PBEsol predicts that In$_{2}$GaAsP$_{2}$ [P4mm, #99] (remark: doubtful: it includes the strain energy of another functional's geometry) has an E$_{mix}$ (ref. In$_{3}$AsP$_{2}$ and Ga$_{3}$AsP$_{2}$, both P4mm) of 46.27 meV atom⁻¹.